β-silicon nitride [P6_3/m, #176], Sc replacing Si (ScSi), total magnetic moment 1 μB for q = 0 and 0 μB for q = -1 | HSE06 hybrid DFT | mass-weighted displacement ΔQ between the charge states (0/-1): 1.11 amu^½ Å | largest displacement of an atom between the charge states (0/-1): 0.11 Å
low quartz (silica), Cu interstitial (Cu_i), total magnetic moment 0 μB for q = +1 and 1 μB for q = 0 | HISS (remark: one charge is never the lowest (negative U)) | mass-weighted displacement ΔQ between the charge states (+1/0): 8.98 amu^½ Å | largest displacement of an atom between the charge states (+1/0): 0.92 Å
monoclinic hafnium oxide [P2_1/c, #14], Sr replacing Hf (SrHf), total magnetic moment 0 μB for q = 0 and 1 μB for q = -1, metastable configuration at q = -1 | HISS (remark: one charge is never the lowest (negative U)) | mass-weighted displacement ΔQ between the charge states (0/-1): 6.43 amu^½ Å | largest displacement of an atom between the charge states (0/-1): 1.10 Å
β-gallium oxide [C2/m, #12], Mn replacing Ga (MnGa), 6-fold O-coordinated Ga site, mean distance 2.00 Å, total magnetic moment 4 μB for q = 0 and 5 μB for q = -1 | HSE06 hybrid DFT | mass-weighted displacement ΔQ between the charge states (0/-1): 2.26 amu^½ Å | largest displacement of an atom between the charge states (0/-1): 0.22 Å
InGaZnO4 [P2/m], Mg on Zn's site next to a vacancy of O, with its cations ordered, on the O site with 3 In + 1 Zn neighbours at a mean 2.12 Å, net spin 1 μB at charge +1 and 0 μB at charge 0, in a metastable form at charge 0 | r2SCAN meta-GGA (remark: one charge is never the lowest (negative U); the pair isn't bound at some charges) | mass-weighted displacement ΔQ between the charge states (+1/0): 3.62 amu^½ Å | largest displacement of an atom between the charge states (+1/0): 0.17 Å
monoclinic zirconia [P2_1/c, #14], Zr vacancy defect (VZr), total magnetic moment 1 μB for q = -1 and 0 μB for q = -2, metastable configuration at q = -1 | DD-r2SCAN (remark: one charge is never the lowest (negative U)) | mass-weighted displacement ΔQ between the charge states (-1/-2): 3.66 amu^½ Å | largest displacement of an atom between the charge states (-1/-2): 0.41 Å
carbon (C) [Fd-3m, #227], substitutional Be atom (BeC), total magnetic moment 3 μB for q = +1 and 2 μB for q = 0 | HSE06 hybrid DFT (remark: the spin is unsure) | mass-weighted displacement ΔQ between the charge states (+1/0): 0.42 amu^½ Å | largest displacement of an atom between the charge states (+1/0): 0.08 Å
silicon (Si), Tc interstitial (Tc_i), total magnetic moment 1 μB for q = 0 and 2 μB for q = -1 | HSE06 hybrid DFT | mass-weighted displacement ΔQ between the charge states (0/-1): 0.43 amu^½ Å | largest displacement of an atom between the charge states (0/-1): 0.02 Å